crystal & space group & case & theory & average B–Si bond length (4 bonds of the defect B, 64-site supercell, single k-point) [Å] \\
\hline
zinc blende SiGe & F-43m, #216 & Ge-site B, chemically ordered alloy, defect charge -1, point group T$_d$ & PBEsol at r2SCAN's lattice & 2.090 \\